Computed values

| crystal | space group | theory | remark | energy of mixing from BaTe and BaSe in the Pm-3m structure [meV/atom] |
|---|---|---|---|---|
| ordered BaTe0.75Se0.25 | Im-3m | PBEsol | doubtful: the cell and its end members may not have kept one structure | 23.01 |